Q: What does r2SCAN+rVV10 give for a shorted capacitor of wurtzite AlN (0001) between SrO-ended SrMoO3(001) electrodes (8 cation planes thick, cubic perovskite SrMoO3 strained to fit the film, single domain, at the interface that the polarization points toward) (remark: not checked against measurements; an electrode reconstructed; an interface reacted)?
A: The areal density of contacts from the film's N to the electrode's Sr is 1.3 per nm², the shortest length of contacts from the film's N to the electrode's Sr is 3.15 Å and the mean length of contacts from the film's N to the electrode's Sr is 3.15 Å.